DFT results

When monoclinic Ge₃Si₃N₈ [Cc] (-1.2% biaxial strain parallel to (001)) is calculated with PBE, the lattice parameter a is 7.956 Å, the unit-cell edge length b is 13.74 Å, the lattice parameter c is 5.874 Å, the mass per unit volume is 4.285 g/cm3, the avg. NN distance rNN is 1.764 Å and the shortest center-to-vertex distance in the N coordination polyhedron is 1.722 Å. We ran PBE on tetragonal InGaAl₂Sb₄ [P4̄m2] and found that its cell volume per atom is 31.6 Å³ per atom.